We ran DFT-HSE06 on a Si dangling bond (backed by three Si, a centre of the Pb family) with added H near the interface of Si(110) topped by SiO2 and then HfO2 (distance from interface 1 0.9 Å, within Si, upper (110) face adjoining SiO2) (remark: one site in one model; a lower structure may be missing; this method missed its lab check) and found that its passivation energy relative to H2 molecules (negative if exothermic) with the Fermi level at Si midgap is -0.73 eV.

When a Si vacancy with added 3 H near the interface of SiO2 on Si(001) (model 2) (in the silicon, 2.7 Å away from interface 1) is calculated with HISS (remark: one site in one model; includes a wider rearrangement of the stack; not checked against measurements), the passivation energy relative to H2 molecules (negative if exothermic) with the Fermi level at Si midgap is -2.42 eV.